Computed values

- Ga1 Pd2 Y2 (space group #127): HSE06 hybrid DFT (remark: doubtful: it includes the strain energy of another functional's geometry) heat of formation -1.0 eV/atom
- O4 Rh1 Sb1 (space group #109): HSE06 hybrid DFT calculated bandgap 2.0 eV
- Ag4 Ba2 Bi3 Sb1 (space group #21), germanium on the bismuth site (Ge_Bi) (5-fold site), site fraction 1/9: DFT-LDA N(E) within ~0.4 eV of EF 0.365 states/eV per atom
- Hf1 K1 O3 (space group #15): SevenNet-l3i5 (machine-learned potential) V/N 17 A^3/atom
- Ba2 Cu1 Ir1 O1 S5 (space group #8): r2SCAN meta-GGA (remark: doubtful: it includes the strain energy of another functional's geometry) energy of mixing ΔE_mix (reference states: Ba2IrCuO6 and Ba2IrCuS6, both in space group I4/m) 84.87 meV atom⁻¹
- Hf3 S2 Se1 Te3 (space group #8), neutral vacant hafnium site (Va_Hf) (next to 3 S, 2 Se and 1 Te), periodic cell with 27 atoms: r²SCAN+D3(BJ) (remark: doubtful: the cell, or its vacuum, may be too small for this result) average outward displacement of the defect's nearest neighbors 0.295 Å, maximum change in position of a host atom 1.042 Å
- Al1 Ga1 In2 Te4 (space group #5): HSE06 hybrid DFT (remark: doubtful: it includes the strain energy of another functional's geometry) heat of formation -0.4 eV/atom
- S8 Sn3 Ta1 (space group #12), isolated sheet, thickness 1 layer: rVV10 heat of formation -0.5 eV/atom
- Pb1 Te2 Zn1 (space group #160): r²SCAN+D3(BJ) calculated bandgap 0.9 eV
- SrFeCoSi2 (space group I-4m2): PET-OMat-S (machine-learned potential) heat of formation -0.5 eV/atom
- Ru3 V1 (space group #221): vdW-DF-cx N(E) within ~0.2 eV of EF 1.176 states/eV per atom, avg. Fermi velocity vF 4.426 10⁵ m/s
- Au1 Rb1 Te2 Zn1 (space group #67): GGA-PBEsol orientationally averaged effective hole mass (harmonic average) 0.502 m_e
- Fr3LuF6 (space group I4/m), neutral Fr vacancy (6-fold site), 30-atom cell: GGA-PBEsol average outward displacement of the defect's nearest neighbors -0.037 Å, maximum change in position of a host atom 0.249 Å
- Mo1 Nb1 Te8 W2 (space group #156), aluminum on the tungsten site (Al_W) (site 1 of 2), site fraction 1/6: HSE06 hybrid DFT N(E) within ~0.4 eV of EF 0.392 states/eV per atom
- Y5Bi4Se (space group I4/m): r2SCAN meta-GGA a-axis lattice constant 9.822 Å, unit cell dimension c 6.239 Å, crystallographic density Dx 7.501 g/cm^3, average nearest-neighbour interatomic distance 3.063 Å, shortest nearest-neighbor distance 3.023 Å
- Li2SrAsH (space group Cmcm): HSE06 hybrid DFT calculated largest gap near EF 1.851 eV, calculated HOMO-LUMO energy gap ΔEHL 1.851 eV
- Heusler Co2MnGa (space group #225), rhodium on the cobalt site (Rh_Co), site fraction 1/16: PBEsol+DMFT maximum long-time d-shell magnetic moment in the paramagnetic phase 3.300 μB, highest instantaneous on-site magnetic moment of the d electrons 3.510 μB
- Co1 P1 S1 (space group #29), (100) face, 10.7 Å thin film: HSE06 hybrid DFT ionization energy 5.6 eV
- ordered InSe0.5S0.5 (space group #186), isolated sheet, N = 4 layers: HSE06+D3 calculated smallest valence-to-conduction band gap at the same k-point 1.762 eV
- C5 Si2 Ta2 Ti1 (space group #156), germanium on the carbon site (Ge_C) (next to 4 Si), site fraction 1/15: r²SCAN+SOC ΔE_sub 1.4 eV
- Al1 I4 Na1 (space group #82), (100) face, 17.8 Å thin film: HSE06 hybrid DFT electron affinity (EA) 2.4 eV
- As1 O1 Sc2 (space group #166), chlorine on the oxygen site (Cl_O), 14.3% Cl doping: r2SCAN meta-GGA a-axis lattice constant 3.574 Å, unit cell dimension c 17.35 Å, average distance from the dopant site to its 6 nearest neighbors 2.659 Å, lattice volume change on a per-atom basis 3.713 %
- Hf3 Mn2 S8 (space group #12): PET-OMat-S (machine-learned potential) heat of formation -1.2 eV/atom
- Cr1 Mg6 Ni1 O8 (space group #123), neutral vacant oxygen site (Va_O) (next to 2 Cr and 4 Mg), 32-atom cell, chemical potentials of the pure elements: r²SCAN+rVV10 formation energy E_f 6.2 eV
- MgSc2Sn2 (space group P4/mbm): r²SCAN+rVV10 heat of formation -0.6 eV/atom
- Ge4 Hf2 Ta3 (space group #14): HSE06 hybrid DFT N(E) within ~0.4 eV of EF 0.300 states/eV per atom
- As2 F12 Zn1 (space group #2), chlorine on the fluorine site (Cl_F) (site 6 of 6), site fraction 1/36: PBEsol+D3 (remark: doubtful: it includes the strain energy of another functional's geometry) ΔE_sub 1.9 eV
- Fe1 Sc1 Si1 (space group #139): MACE-MPA-0 (machine-learned potential) VRH shear modulus G 51.46 GPa, E_Hill 132.0 GPa, single-crystal elastic constant C11 163.3 GPa, single-crystal elastic constant C12 56.56 GPa, single-crystal elastic constant C13 82.98 GPa, single-crystal elastic constant C33 138.0 GPa
- Bi2Al4O9 (space group Pbam), H substituting for O (site 3 of 4), 1 in 18: HSE06 hybrid DFT calculated largest gap near EF 3.496 eV, calculated HOMO-LUMO energy gap ΔEHL 0.000 eV
- Ru1 Zr5 (space group #12), (100) face, 15.4 Å thin film: GGA-PBEsol N(E) within ~0.2 eV of EF 1.227 states/eV per atom
- Ga3 In1 Zn1 (space group #1), cadmium on the zinc site (Cd_Zn), site fraction 1/5: GGA-PBEsol N(E) within ~0.4 eV of EF 0.358 states/eV per atom
- Br5 Ga1 K4 (space group #79), neutral vacant bromine site (Va_Br) (5-fold site), 30-atom cell, chemical potentials of the pure elements: GGA-PBEsol formation energy E_f 3.6 eV